Simulation summary

formula, symmetry, functional, remark, mixing enthalpy with respect to Fm-3m NaBa₂O₆I and Fm-3m NaSr₂O₆I [meV/atom]
NaBaSrO₆I, #216, MACE-MPA-0 (machine-learned potential), doubtful: the cell and its end members may not have kept one structure, 6.130